With GGA-PBEsol, we obtain for UAs (uranium arsenide) [P6₃/mmc] a magnetic moment per atom of 1.39 μB/atom. Calculations on Zr₄PbSiN₂ [P2/m] with r²SCAN yield a lowest ω_opt(Γ) (< 0 if imaginary) of -57.66 cm⁻¹.